Formula  Symmetry  Case  Method  Remark  Electronic density of states near the Fermi level (within about 0.4 eV) [states/eV per atom]
MgPd2Zn5  C2/m  -  BEEF-vdW  doubtful  0.281
CrB-type ScSi  Cmcm  Na substituting for Sc, 1 in 14  DFT-PBEsol  -  0.520
orthorhombic La$_{2}$Ni$_{9}$Si  Cmmm, #65  neutral $\mathrm{V_{La}}$ center, cell size N$_{atoms}$ = 36  DFT-HSE06  -  0.537
orthorhombic La$_{2}$IrRh$_{3}$Ga$_{4}$  C222, #21  $\mathrm{Sr_{La}}$ center, 1 out of 6  DFT-PBEsol  -  0.487